Calculated properties

polar orthorhombic Hf$_{0.25}$Zr$_{0.75}$O$_{2}$ with Ce substituting for 3.12% of the cations, 0 GPa, one Zr$_{24}$Hf$_{7}$CeO$_{64}$ quasirandom supercell, spatially uniform +P to −P switching, cross-plane oxygen motion through Pbcm by HSE06 on r2SCAN+rVV10 geometries (remark: not checked against measurements) => activation barrier for ferroelectric switching 170.1 meV per formula unit